{"compound": "TaSi2/InAs (001) interface", "method": "r2SCAN", "areal energy density of the interface [J/m^2]": 1.48}
{"compound": "AuSb2/AlGaAs2 (110) interface", "method": "r2SCAN", "areal energy density of the interface [J/m^2]": 0.73}
{"compound": "Ti5Si3/6H-SiC (0001) interface", "method": "r2SCAN", "areal energy density of the interface [J/m^2]": 2.26}
{"compound": "Hf2Cu/ZnO (0001) interface", "method": "r2SCAN", "areal energy density of the interface [J/m^2]": -4.58}
{"compound": "Pt5Ga3 on AlGaN2(0001)", "method": "r2SCAN", "areal energy density of the interface [J/m^2]": 1.34}
{"compound": "Pd5B2/4H-SiC (000-1) interface", "method": "r2SCAN", "areal energy density of the interface [J/m^2]": 1.25}
{"compound": "Ti5Ge3/F-terminated diamond (110) interface", "method": "r2SCAN", "areal energy density of the interface [J/m^2]": -6.03}
{"compound": "Hf2Ni on β-Ga2O3(001)", "method": "r2SCAN", "areal energy density of the interface [J/m^2]": -3.15}
{"compound": "ScSi/F-terminated diamond (001) interface", "method": "r2SCAN", "areal energy density of the interface [J/m^2]": -2.54}
{"compound": "ScCu2Ga/SiGe (001) interface", "method": "r2SCAN", "areal energy density of the interface [J/m^2]": 0.46}
{"compound": "W/Ge (110) interface", "method": "r2SCAN", "areal energy density of the interface [J/m^2]": 1.94}
{"compound": "Pd3Sn/Ge (001) interface", "method": "r2SCAN", "areal energy density of the interface [J/m^2]": 0.29}
{"compound": "ScIr/CdS (000-1) interface", "method": "r2SCAN", "areal energy density of the interface [J/m^2]": -0.13}
{"compound": "Mo2C/Ge (001) interface", "method": "r2SCAN", "areal energy density of the interface [J/m^2]": 1.69}
{"compound": "MoAl5/CdTe (001) interface", "method": "r2SCAN", "areal energy density of the interface [J/m^2]": 1.06}
{"compound": "Nb3Ge on 6H-SiC(0001)", "method": "r2SCAN", "areal energy density of the interface [J/m^2]": 1.79}
{"compound": "La2Ni3 on GaN(000-1)", "method": "r2SCAN", "areal energy density of the interface [J/m^2]": 0.23}
{"compound": "HfNi2Si2/4H-SiC (000-1) interface", "method": "r2SCAN", "areal energy density of the interface [J/m^2]": 1.36}
{"compound": "LaRu2/ZnS (110) interface", "method": "r2SCAN", "areal energy density of the interface [J/m^2]": -1.85}
{"compound": "ZrGa2 on c-BN(001)", "method": "r2SCAN", "areal energy density of the interface [J/m^2]": 3.49}
{"compound": "Y2In/ZnSe (001) interface", "method": "r2SCAN", "areal energy density of the interface [J/m^2]": -1.89}
{"compound": "La/AlP (001) interface", "method": "r2SCAN", "areal energy density of the interface [J/m^2]": -2.24}
{"compound": "Nb2AlC on O-terminated diamond(001)", "method": "r2SCAN", "areal energy density of the interface [J/m^2]": -4.47}
{"compound": "VRh3/GaN (000-1) interface", "method": "r2SCAN", "areal energy density of the interface [J/m^2]": 1.23}